* As2LaLi3(0001) surface (space group P-3m1): r²SCAN surface energy per unit area 0.58 J m-2
* Ge2InLa2(100) surface (space group P4/mbm): r2SCAN+rVV10 surface energy per unit area 1.01 J m-2
* Al3GaO6(01-12) surface (space group R3): r²SCAN surface energy per unit area 1.85 J m-2
* Cr4Mn4Mo4Si23(401) surface (space group C2), without spin polarization: r²SCAN surface energy per unit area 1.97 J m-2
* Pb3Pd5(010) surface (space group P2/c): r²SCAN surface energy per unit area 0.84 J m-2
* Hf5BN4 (space group I4/m), (310) surface: r²SCAN surface energy per unit area 1.72 J m-2
* iridium monoboride(10-10) surface (space group P-6m2): r²SCAN surface energy per unit area 1.99 J m-2
* Cu3Mn2Rb6S8Se4Ta(012) surface (space group Fddd): r²SCAN surface energy per unit area 0.21 J m-2
* Cu2NaSi2(100) surface (space group I4/mmm): r²SCAN surface energy per unit area 0.94 J m-2
* Cs4Se4Zn(10-1) surface (space group P21/m): r2SCAN+rVV10 surface energy per unit area 0.21 J m-2
* YAgF4 (space group Pnma), (001) surface: r²SCAN surface energy per unit area 0.48 J m-2
* Hf2ReIr (space group P4/mmm), (101) surface: r²SCAN surface energy per unit area 2.85 J m-2
* GdN3W(010) surface (space group Pna21): r²SCAN surface energy per unit area 1.53 J m-2
* Pt7RhO15F (space group P31), (0001) surface: r²SCAN surface energy per unit area 1.39 J m-2
* As2NiO6(0001) surface (space group P-31m): r²SCAN (remark: may be polar) surface energy per unit area 2.08 J m-2
* dolomite-type B2BaO6Sn(10-14) surface: r²SCAN surface energy per unit area 0.76 J m-2
* CoRe3Si4(3-1-21) surface (space group R3), without spin polarization: r²SCAN surface energy per unit area 2.47 J m-2
* AlI3In(210) surface (space group P21/c): r²SCAN surface energy per unit area 0.07 J m-2
* Tl4SiCS6 (space group P-1), (110) surface: r2SCAN+rVV10 surface energy per unit area 0.29 J m-2
* TiCr2 (space group Fd-3m), (110) surface, no spin: r²SCAN surface energy per unit area 3.29 J m-2
* AuNNi3(111) surface (space group Pm-3m): r²SCAN surface energy per unit area 1.79 J m-2
* In5LiRh4(511) surface (space group Cmmm): r2SCAN+rVV10 surface energy per unit area 1.28 J m-2
* Cd3ZnTe4 (space group P-43m), (100) surface: r²SCAN surface energy per unit area 0.37 J m-2
* Ta2SiC (space group P63/mmc), (10-11) surface: r²SCAN surface energy per unit area 2.35 J m-2